Computed values

At the PBEsol level, Sc2Rh4CuPtB2 [I4/mmm] (remark: doubtful: the cell and its end members may not have kept one structure) shows an energy of mixing ΔE_mix (reference states: ScRh2PtB and ScRh2CuB, both in space group P4/mmm) of 13.21 meV atom⁻¹.